First-principles data

| formula | space group | case | method | remark | result |
|---|---|---|---|---|---|
| scission of surface-bound CCHCHCCHC into surface-bound CCHCHC and CHC on Rh(111) | - | - | harmonic transition-state theory on optB88-vdW//rev-vdW-DF2 | the same calculation in rev-vdW-DF2 missed its lab check on barriers | log10 of the forward rate constant in s⁻¹ (200 °C) -1.8; log10 of the forward rate constant in s⁻¹ (300 °C) 1.0; log10 of the forward rate constant in s⁻¹ (400 °C) 2.9; log10 of the backward rate constant in s⁻¹ (300 °C, per site at unit coverages) 2.7 |
| hexagonal GaN | - | calcium–lithium complex (CaGa–LiGa), defect charge -2, Cs point symmetry | RPBE at r2SCAN's lattice | the defect has a further local mode, which wasn't calculated; further local modes may be missing | mean distance from Li to 4 N neighbours (for the defect's Li) 1.980 Å |
| amorphous In-Ga oxide (In:Ga = 2:1) | - | In atom (bonded to 5 O at 2.08 to 2.33 Å), defect-free, quenched sample 1 | r2SCAN with semicore states | such values missed their lab check, which had only other elements; a learned potential made the glass | quadrupole coupling C_Q of ¹¹⁵In -232 MHz |
| reactant complex of the gas-phase reaction Ru(chd)(CO)2 + Si(OH)(NH2)3 → RuH(OSi(NH2)3)(chd)(CO)2 | - | singlet; second reactant: a molecular model of a silanol on nitride; surface modeled: silicon nitride; chd: 1,3-cyclohexadiene | PBE0-D3(BJ)//ωB97X-D3(BJ) | not checked against measurements | enthalpy at 298 K relative to the separated reactants -108.8 kJ/mol |
| pair of neutral Y and Os atoms in vacuum | - | lowest electronic state found, classical scattering, repulsive part of the potential, vs. center-of-mass energy | scalar-relativistic ωB97M-V | not checked against measurements | momentum-transfer cross section (at 100 eV) 4.78 Å²; momentum-transfer cross section (at 300 eV) 3.24 Å²; momentum-transfer cross section (at 1000 eV) 1.90 Å²; momentum-transfer cross section (at 3000 eV) 1.06 Å² |
| ZrB2 | P6/mmm, #191 | nickel incorporated on the boron sublattice (NiB) | RPBE on r2SCAN geometries | not checked against measurements; may not be converged with the cell's size | solution energy (against bulk Ni and bulk B) 2.00 eV |
| amorphous phase of In-Ga-Zn-O with 3:1:2 cation stoichiometry | - | In atom (bonded to 5 O; to 6 O without the defect; 3.38 Å from the defect) at interstitial H (charge +1; as a hydroxyl; nearest metals In at 2.4 Å, In at 2.6 Å, In at 2.8 Å, In at 2.9 Å and In at 3.4 Å) | DFT-r2SCAN | such values missed their lab check, which had only other elements; a learned potential made the glass | quadrupole coupling C_Q of ¹¹⁵In 206 MHz; field-gradient asymmetry η 0.68 |
| Si0.5Ge0.5(100)-2×1 capped with one H per dimer atom | - | etch step H2O2(g) → H2O (near the surface, with no covalent bond to it) + O (on its neighbour Si and a further Si), with the surface's Si-Si parted (the first reaction of H2O2 near the Ge-Si back bond of (*Si)2(*SiH)GeH), at a site where one Si atom starts bonded to Si at 2.35, Ge at 2.38, Ge at 2.40, Ge at 2.41 Å, 1.22 nm² cell | transition-state theory on HSE06-D3(BJ)//r2SCAN+rVV10 | r2SCAN+rVV10 missed its lab check on barriers; another bond may react more easily; one random arrangement of the alloy | log10 of the rate of crossing the barrier in s⁻¹ (from the gas at 1 Torr, per free site, 25 °C) -10.3; log10 of the rate of crossing the barrier in s⁻¹ (from the gas at 1 Torr, per free site, 250 °C) -4.8; log10 of the rate of crossing the barrier in s⁻¹ (from the gas at 1 Torr, per free site, 600 °C) -1.7; log10 of the rate constant of crossing the barrier in s⁻¹ (from the adsorbed state, 25 °C) -4.5; log10 of the rate constant of crossing the barrier in s⁻¹ (from the adsorbed state, 250 °C) 2.5; log10 of the rate constant of crossing the barrier in s⁻¹ (from the adsorbed state, 600 °C) 6.3 |